Simulation summary

* Zr₂TiSnS₂Se₆ [P1, No. 1]: HSE06+D3(BJ) energy of mixing from ZrSnSSe3 and ZrTiSSe3 in the Cm structure 12.04 meV/atom